When monoclinic CrP2 (C2/m) is calculated with r2SCAN+rVV10, the highest plasma frequency is 3.03 eV and the ratio of the highest to the middle plasma frequency is 1.7.